DFT results

A film, in (010) orientation, of PdAg2F4 (~9 Å thick, indexed on the ordered crystal's axes, outermost F replaced by Br) was studied in PBEsol, where its electron affinity (EA) equals 4.62 eV.

Within MS1, the (11-20) surface of MgMoN2 (P63/mmc) (7.2 Å film) is found to have an electron affinity (EA) of 3.28 eV.

Within r2SCAN, the (1 1 0) face of Pb7S2Se2Te3 (P-1) (t_film = 8.5 Å) is found to have an electron affinity (EA) of 3.73 eV.

The (10-10) face of ordered Sc0.5Ga0.5N (R-3m) (t_film = 5.4 Å) was studied in r2SCAN, where its electron affinity (EA) equals 2.47 eV.

The (11-20) face of ZrNa2TeO6 (R-3) (t_film = 5.5 Å) was studied in PBEsol, where its electron affinity (EA) equals 3.63 eV.

A 2D form of BiAlSe (P2_1/m) (2 ML) was studied in optB88-vdW, where its electron affinity (EA) equals 3.64 eV.

The (0 1 0) face of ZnSe (zinc(II) selenide) (Pmmn) (t_film = 12.3 Å) was studied in HSE06, where its electron affinity (EA) equals 3.60 eV. Measurements on ZnSe (cubic, F-43m) find an electron affinity of 4.09 eV.

A sheet of Te2As2S (P-1) (2 layers) was studied in HISS, where its electron affinity (EA) equals 5.01 eV.

The (010) surface of YWN3 (Ama2) (21.7 Å film) was studied in HSE12, where its electron affinity (EA) equals 2.90 eV.

Within r2SCAN, the (0001) face of ordered Si0.5Ge0.5 (P-6m2) (19.3 Å film with H-terminated surfaces) is found to have an electron affinity (EA) of 3.64 eV.

The (1 1 0) face of IrKCs2F6 (Fm-3m) (t_film = 6.4 Å) was studied in r2SCAN, where its electron affinity (EA) equals 1.16 eV.

Within HISS+SOC, the (0 1 0) face of CdSbO2Cl (P2_1/m) (t_film = 12.0 Å) is found to have an electron affinity (EA) of 2.82 eV.

Within HSE12s, the (0 1 0) face of K2W2O7 (potassium ditungstate) (P2_1/c) (t_film = 6.9 Å) is found to have an electron affinity (EA) of 2.80 eV.

A 2D form of MoWSe2Te2 was studied in TM, where its electron affinity (EA) equals 3.78 eV.

Within PBEsol, the (001) surface of Sr2Sc2O5 (C2/m) (11.1 Å film) is found to have an electron affinity (EA) of 1.99 eV.

Within r2SCAN, the (11-20) face of PbHgO3 (R-3) (t_film = 8.7 Å) is found to have an electron affinity (EA) of 6.31 eV.

The (1 1 0) face of GaV2Ti2S8 (Imm2) (t_film = 14.5 Å) was studied in HISS (remark: doubtful), where its electron affinity (EA) equals 5.21 eV.

The (0 1 0) face of Cu2SiS2Se (Imm2) (t_film = 16.5 Å) was studied in vdW-DF-cx, where its electron affinity (EA) equals 4.09 eV.

The (010) surface of Cs2K2OsO4 (C2/m) (12.8 Å film) was studied in r2SCAN, where its electron affinity (EA) equals 1.99 eV.

Within HISS+SOC, the (0 1 0) face of Ag2Se (silver(I) selenide) (Pnma) (t_film = 9.6 Å) is found to have an electron affinity (EA) of 4.35 eV.

The (1 1 0) face of CsCl2 (I4/mmm) (t_film = 10.0 Å) was studied in EV93, where its electron affinity (EA) equals 2.74 eV.

The (0 1 0) face of BiBa2KO5 (Immm) (t_film = 12.9 Å) was studied in PBEsol, where its electron affinity (EA) equals 3.91 eV.

The (1 0 0) face of Si4C3Ge (Pmn2_1) (t_film = 8.0 Å) was studied in v2-sregTM, where its electron affinity (EA) equals 4.57 eV.

Within r2SCAN, the (1 1 1) face of vacancy-ordered double perovskite cesium hafnium bromide (Fm-3m) (t_film = 18.7 Å) is found to have an electron affinity (EA) of 2.80 eV.

Within r2SCAN, the (110) surface of Na3BrI2 (I4/mmm) (15.7 Å film) is found to have an electron affinity (EA) of 1.71 eV.

A 2D form of Sb6S3Se2Te4 (Cm) (number of layers: 1) was studied in rVV10 (remark: doubtful), where its electron affinity (EA) equals 4.69 eV.

Within rSCAN, the (100) surface of InAlAsSb (Pmn21) (19.5 Å film) is found to have an electron affinity (EA) of 3.94 eV.

Within HSE06, the (1 1 0) face of NaPoSe2 (I4_1/amd) (t_film = 8.4 Å) is found to have an electron affinity (EA) of 3.98 eV.

Within r2SCAN, the (0 1 0) face of WScN3 (P2_1/m) (t_film = 6.9 Å) is found to have an electron affinity (EA) of 2.96 eV.

Within r²SCAN+rVV10, a 2D form of FeGeOSe (Pca2_1) (number of layers: 1) (remark: not the ground state) is found to have an electron affinity (EA) of 4.17 eV.

A 2D form of As (arsenic) (P-3m1) (4 ML) was studied in PBEsol+D3(BJ), where its electron affinity (EA) equals 4.24 eV.

The (1 0 0) face of ordered Rb0.8K0.2F (I4/m) (t_film = 8.8 Å) was studied in rev-vdW-DF2, where its electron affinity (EA) equals 1.27 eV.